HSE06-D3(BJ) gives the band of the Si-O stretch of OH bonded to Si (mixed with the motion of the slab's own bonds; the higher in wavenumber of 2 such; one mode per cell) at the reacting site after the step O-HfCl3* + H2O2 → O-HfCl2(OOH)* + HCl (earlier: HfCl4 binds at O-H and loses Cl as HCl) on hydroxylated (101) face of α-cristobalite SiO2 with 4.9 OH nm⁻² present as single silanols (in-plane cell area of 1.6 nm²) (remark: not checked against measurements; the product may have lower forms) a per-cell infrared absorption intensity for light polarized normal to the surface of 11 km/mol. HSE06-D3(BJ)//r²SCAN+rVV10 gives the reaction In* + CH3CN(g) → In(CH3CN)* at a top In atom (originally bonded to 6 F) on InF3(01-12) slab (surface area of 1.17 nm² per cell) (remark: not checked against measurements) a reaction energy for uptake of the ligand of -0.83 eV. rev-vdW-DF2 gives the reaction CH3CH(CH3)OH* → CH3CH(CH3)O* + H* on Ru(0001) precovered with 5.9 CH3 per nm² (1.02 nm² cell) (remark: this method missed its lab check on clean surfaces' barriers; any barrier to entering the layer is left out) an E_TS relative to the gas-phase reactant of -0.06 eV. PBEsol on HSE06 geometries gives tellurium replacing oxygen in monoclinic HfO2 (space group #14) (q = +1, S = 1/2, 3-fold coordinated O site with a mean Hf–O distance of 2.08 Å, approximate C1 symmetry) (remark: this charge is never the stable one) a N↑ − N↓ summed over all Hf atoms of 0.14 electrons, a N↑ − N↓ summed over all O atoms of 0.45 electrons and a N↑ − N↓ summed over all Te atoms of 0.42 electrons. finite-field PBEsol predicts that those unreacted Si-H bonds that were held in place (5 per cell) around the step SiH2Cl2(g) → SiHCl2* + H* (at two neighbouring top atoms (bare Si and bare Si)) on otherwise H-terminated Si(111) (in-plane cell area of 1.2 nm²) (remark: not checked against measurements; the product may have lower forms; each bond is taken as a local mode) has a total infrared stretching intensity after the reaction step, polarised perpendicular to the surface of 35 km/mol. r²SCAN+rVV10 gives one H2 molecule in glassy La2Si2O7 (at rest in the lowest-energy site of one cell, centered 2.95 Å from the nearest atom of the pristine glass, shortest contact H–O 2.68 Å) (remark: a learned potential made the glass) a QTAIM charge of the molecule of 0.00 e, a molecular bond length d of 0.754 Å, a displacement of the most displaced atom of the amorphous host of 0.05 Å and a glass strain energy of 0.01 eV. HSE06 (partly with r²SCAN force constants) + T-matrix and Boltzmann transport gives molybdenum replacing boron in cubic BAs (charge state q = 0, spin S = 1/2) (remark: the same calculation in r2SCAN missed its lab check; leaves out scattering by the defect's spin or reorientation; rough, as its electronic state depends on the k-points) a number density of defects degrading the 300 K lattice thermal conductivity by 10% of 3.6e+17 cm⁻³ and a number density of defects degrading the 300 K lattice thermal conductivity by 50% of 3.9e+18 cm⁻³. HSE06-D3(BJ)//r²SCAN+rVV10 with a ωB97M-V cluster correction predicts that the reaction N-H* + AlMeCl2 → N-AlCl2* + CH4 (first ligand exchange) on β-Si3N4(0001) functionalized with 6.0 NH2 and 6.0 NH per square nanometer (in-plane supercell area of 1.50 nm²) (remark: not checked against measurements) has an energy of adsorption of the unreacted species (exothermic taken as negative) of -2.18 eV, a reaction energy with reactants and products at infinite separation of -1.42 eV, a reaction energy from isolated reactants to adsorbed products (before desorption) of -1.60 eV and a desorption energy of the gas-phase product of 0.18 eV. optB86b-vdW on r²SCAN geometries gives cadmium diffusing by the vacancy mechanism in Mo (space group #229) (on the Mo sublattice, in a pair with one Mo vacancy) (remark: the same calculation in r2SCAN missed its lab check on differences between solutes) a diffusion activation energy at the equilibrium vacancy concentration of 3.74 eV and an activation energy for diffusion with a frozen-in vacancy concentration of 0.84 eV. DFT (r2SCAN) gives a free-standing 1.94 nm thick (100) film of IrSi (space group Pnma) (21 atomic layers, both faces Si-terminated and cut 1.00 Å above the next Ir layer) (remark: this method missed its lab check on elements' work functions) a work function of 5.00 eV. RPBE-D3//r²SCAN+rVV10 predicts that SiH2Cl2 adsorbed on GaN(0001), with H on three in four of the top Ga atoms (coverage 0.95 per nm², reacted: split into SiH2Cl (on Ga and H) and Cl (on Ga), 1 Si-Cl bond opened) (remark: not checked against measurements; the slab has an unscreened polarization field; other products may be lower) has an adsorption energy of the reacted state relative to the gas-phase molecule (negative if exothermic) of -1.06 eV. PBEsol on r²SCAN geometries predicts that Y migration by the vacancy mechanism in Au (space group Fm-3m) (on Au's site, paired with a vacancy of Au) (remark: the same calculation in r2SCAN missed its lab check on differences between solutes) has a diffusion activation energy at the equilibrium vacancy concentration of 1.24 eV and an activation energy for diffusion with a frozen-in vacancy concentration of 0.58 eV. rev-vdW-DF2 gives an ordered monolayer of the thiol C10H5F17S (R-SH → RS* + H*, R = 1H,1H,2H,2H-perfluorodecyl, H* on a surface anion) on bare (100) surface of MgO (packing density 2.84 molecules/nm², 1 per supercell) (remark: protons moved, so the layer isn't quite the equation's product) a number of gauche defects in the tails of 1 per cell, an average number of bonds formed with the substrate of 1 per molecule and a length of the bond between the molecule's sulfur atom and the surface magnesium atom of 2.77 Å. r²SCAN on HSE06 geometries gives F on O's site next to Fe on Ga's site in β-Ga2O3 (space group C2/m) (charge +1, spin 5/2, on the O site with 3 Ga at a mean 1.91 Å and the Ga site with 6 O at a mean 2.00 Å, about C1 symmetry, nucleus: O with 2 Ga at 1.84 to 1.85 Å and 1 Fe at 1.93 Å, 1.93 Å from the atom with the most spin) (remark: in a test radical the isotropic part was over 25% off the all-electron value) a Fermi contact hyperfine coupling a_iso of ¹⁷O of -17.5 MHz and an anisotropic ¹⁷O hyperfine coupling constant b (A∥ = a + 2b) of 1.93 MHz. DFT (r2SCAN) gives Co on Ti's site in anatase TiO2 (space group I41/amd) (net spin 3 μB at charge +2 and 2 μB at charge +1, in a metastable form at charge +2) (remark: the same atoms are lower as another defect; the host also self-traps holes; such energies were too low in their lab check) a vertical photoionisation energy for hole release from charge state +2 of 0.79 eV. hybrid DFT (HSE06) predicts that oxygen vacancy with incorporated hydrogen near the interface between amorphous HfO2 and the amorphous InGaZnO4 beneath it (distance from interface 1 into the amorphous HfO2: 1.9 Å) (remark: one site in one model; includes a wider rearrangement of the stack; a lower structure may be missing; the passivant doesn't stay bonded at the defect; not checked against measurements) has a passivation reaction energy referenced to H2 molecules, with the Fermi level at mid-gap of amorphous InGaZnO4 (negative = exothermic) of -2.39 eV. r²SCAN+rVV10 gives the band of the symmetric Ga-C stretch of CH3 bonded to Ga (one mode per cell) at the reacting site before the step O-GaMe2* + H2O → O-GaMe(OH)* + CH4 (earlier: GaMe3 binds at O-H and loses Me as CH4) on amorphous InGaZnO4 with a surface OH density of 6.9 nm⁻² (in-plane cell area of 1.2 nm²) (remark: one small patch, and a learned potential made the glass) an average length of the bonds undergoing the stretching vibration of 1.956 Å and a bond-projected interatomic force constant in Cartesian coordinates of 12.2 eV/Å². DFT (r2SCAN) gives an O atom (bonded to 2 Ga and 1 Zn; 2.61 Å from the defect) at interstitial H (charge -1; as H on metal; nearest metals Ga at 1.5 Å, Zn at 2.1 Å, Ga at 2.5 Å, Ga at 2.8 Å and Ga at 2.9 Å) in a-GaZnO (Ga:Zn = 5:1) (remark: such values missed their lab check; a learned potential made the glass; usually not the lowest form at this charge) a ¹⁷O QCC (C_Q) of 5.90 MHz and a η_Q of 0.38. DFT (r2SCAN) gives F at the Ru(0001)/TiN(001) coincidence interface (1 solute per 1.01 nm², 16:11 surface unit cell match, twist angle 4.3°, TiN strain 3.1% and -0.2%) (remark: not checked against measurements; an idealized interface, with no sites tried inside the TiN) a free-surface segregation energy of a solute from a substitutional site in bulk Ru to the TiN fracture surface (negative if bound) of -6.32 eV. ωB97M-V//ωB97X-D3(BJ) predicts that the gas-phase abstraction Ta(CH3O)5 + O → Ta(CH3O)4(HCHO) + OH (remark: this method missed its lab check on transition metals' reaction enthalpies) has a heat of reaction ΔH at 298 K of -39.0 kJ/mol, a ΔG of reaction at 100 °C and 1 bar of -50.3 kJ/mol, a ΔG of reaction at 200 °C and 1 bar of -53.6 kJ/mol, a ΔG of reaction at 300 °C and 1 bar of -57.0 kJ/mol and a ΔG of reaction at 400 °C and 1 bar of -60.5 kJ/mol. binary-encounter-Bethe (BEB) theory on G0W0 levels//ωB97X-D3(BJ) gives gaseous ZnH(SH) (name: hydrido(sulfanyl)zinc) (remark: not checked against measurements) a Maxwellian-averaged ionization rate coefficient at an electron temperature of 2 eV of 2.8e-16 m³/s, a Maxwellian-averaged ionization rate coefficient at an electron temperature of 3 eV of 2.2e-15 m³/s, a Maxwellian-averaged ionization rate coefficient at an electron temperature of 5 eV of 1.3e-14 m³/s and a Maxwellian-averaged ionization rate coefficient at an electron temperature of 10 eV of 6e-14 m³/s. optB88-vdW//rev-vdW-DF2 predicts that the reaction NiCl* + H* → Ni* + HCl* on Ni/Si-terminated NiSi(010) (axes b < a < c) (remark: this method puts whole depositions too far uphill) has a reaction energy E_rxn, non-interacting separate adsorbates of 1.42 eV. r²SCAN+rVV10 gives the band of the rock of CH3 bonded to Si (mixed with the antisymmetric Si-C stretch of CH3 bonded to Si; the 2nd highest in wavenumber of 3 such; one mode per cell) at the reacting site after the step SiMe3Cl → SiMe3* + Cl* on bare TiN(100) (1.2 nm² cell) (remark: such values missed their lab check in r2SCAN+rVV10; the product may have lower forms) a harm. freq. of 744 cm^-1. rev-vdW-DF2 gives ScCp2Cl adsorbed on Al/Sc-terminated Al3Sc(111) precovered with 10.3 H per nm² (in-plane cell area 2.03 nm²) (remark: this method missed its lab check on clean surfaces) an adsorption energy E_ads (negative = bound) of -1.15 eV and a change in E_ads with respect to the pristine surface (positive = less strongly bound) of 0.25 eV. transition-state theory on PBEsol predicts that a single Mn adatom at an A step (with a square microfacet) of Hf(0001) (remark: the same calculation in r2SCAN+rVV10 missed its lab check on barriers; functionals disagree on its spin; only a scale, as the barrier is under 3 kT) has a Γ_hop per path on the terrace at 25 °C of 8e+10 s⁻¹, a Γ_hop per path on the terrace at 100 °C of 1.5e+11 s⁻¹, a Γ_hop per path on the terrace at 250 °C of 2.9e+11 s⁻¹ and a Γ_hop per path on the terrace at 400 °C of 4.2e+11 s⁻¹. B3LYP-D4/C-PCM gives the fifth transition state in the aqueous cleavage of the Si-O bond of SiF3-OSiH3 (a cluster model of SiO2) by OH⁻ (6 further explicit waters, etchant at 1 mol/L, associative path; at this point: Si-O breaks) a Si–O distance to the leaving group of 2.474 Å and an imaginary frequency magnitude of 70 cm^-1. r²SCAN+rVV10 predicts that the band of the O-H stretch of hydrogen-bonded OH bonded to three Al (the lower in wavenumber of 2 such; one mode per cell) at the reacting site after the step O-H* + HfCl4 → O-HfCl3* + HCl on hydroxylated α-Al2O3(1-102) slab bearing 4.1 terminal and 4.1 bridged OH per square nanometer of surface (in-plane cell area of 1.2 nm²) (remark: such values missed their lab check in r2SCAN+rVV10; the product may have lower forms) has a harm. freq. of 2707 cm^-1 and a harmonic freq. (deuterated, H → D) of 1980 cm^-1. DFT (PBEsol) gives an isolated Ti adatom at the B-type step (triangular microfacet) on Rh(111) an adatom energy at the step bottom relative to the terrace of -0.604 eV. DFT (r2SCAN) predicts that osmium diffusing by the vacancy mechanism in NbN (space group #187) (on the N sublattice, in a pair with one N vacancy) has a Q_Bader(Os), lowest-energy state of -1.44 e, an Os magnetic moment in the lowest-energy configuration of 0 μB, a ΔV_rel (ground state) of 16.4 Å^3, a shortest Os–N interatomic distance in the most stable configuration of 2.25 Å and a shortest Os–Nb interatomic distance in the most stable configuration of 2.29 Å. DFT (r2SCAN) gives bismuth replacing indium in cubic InP (space group #216) (ground-state configuration in each charge state) a ΔV_rel (q = +2, E_F = E_V) of 12.8 Å^3, a relaxation volume ΔV_rel of the +2 charge state, Fermi energy at the conduction band edge of 40.2 Å^3, a change in formation energy per unit tensile biaxial strain in the (001) plane for charge state +2 with the Fermi level at the valence band maximum of -50 meV/% and a strain coefficient of the formation energy for uniaxial stress along [110], tension positive, charge state q = +2, E_F = VBM of -25 meV/%. hybrid DFT (HSE06) predicts that calcium replacing molybdenum in 2H-MoTe2 (space group #194) (remark: a charge may not be stable; a lower state may be missing) has a minimum stable charge q_min of -3 e. hybrid DFT (HSE06) gives N on O's site with added H near the interface of amorphous Al2O3 on amorphous InGaZnO4 (6.5 Å into the amorphous InGaZnO4 from interface 1) (remark: one site in one model; the glass itself may hold the carrier; the passivant doesn't stay bonded at the defect; includes a wider rearrangement of the stack; an unsure charge correction; its depth differs with its charge; this method missed its lab check) an ε(+6/+3) − E_VBM, a-InGaZnO4 of 2.05 eV.